Simulation summary

We ran r2SCAN + Boltzmann transport with a constant mean free path on LaB2C2 in P4/mbm, tetragonal (r2SCAN structure) (remark: not checked against measurements) and found that its transverse Lorentz-force magnetoresistance Δρ/ρ (mean over three axes, B × MFP = 100 T nm) is 0.41 %, its transverse Lorentz-force magnetoresistance Δρ/ρ (mean over three axes, B × MFP = 1000 T nm) is 13 %, its longitudinal orbital MR ratio [ρ(B) − ρ(0)]/ρ(0) at Bℓ = 100 T nm, three-axis mean is 0.089 % and its longitudinal orbital MR ratio [ρ(B) − ρ(0)]/ρ(0) at Bℓ = 1000 T nm, three-axis mean is 3.3 %. When Pt2In3 in P-3m1, trigonal (r2SCAN structure) is calculated with r2SCAN + SOC + Boltzmann transport with a constant mean free path (remark: not checked against measurements), the transverse Lorentz-force magnetoresistance Δρ/ρ (mean over three axes, B × MFP = 100 T nm) is 0.73 %, the transverse Lorentz-force magnetoresistance Δρ/ρ (mean over three axes, B × MFP = 1000 T nm) is 24 %, the longitudinal orbital MR ratio [ρ(B) − ρ(0)]/ρ(0) at Bℓ = 100 T nm, three-axis mean is 0.31 % and the longitudinal orbital MR ratio [ρ(B) − ρ(0)]/ρ(0) at Bℓ = 1000 T nm, three-axis mean is 8.5 %.